Task: estimate the r²SCAN result for Tl4MnS3 (P-3m1).
Answer: calculated Eg^dir 0.60 eV

Task: estimate the HSE result for TlGa4AsP4 (R3m).
Answer: calculated Eg^dir 0.59 eV

Task: estimate the HSE result for tribarium tungstate (Ba3WO6) (Fm-3m).
Answer: calculated Eg^dir 4.13 eV

Q: What does r²SCAN give for LiMnF3 (R3)?
A: The calculated Eg^dir is 3.36 eV.